Simulation summary

TiV2O4 (Fd-3m, cubic), start: r²SCAN / G₀W₀@r²SCAN / G₀W₀(r²SCAN) bandgap: 1.35 eV / minimum spin-conserving direct band gap (r2SCAN+G0W0): 1.41 eV / CBM exchange splitting ΔEex (G₀W₀/r²SCAN): 0.00 eV / energy separation between the spin-up and spin-down valence band maxima in single-shot GW starting from r2SCAN: 0.00 eV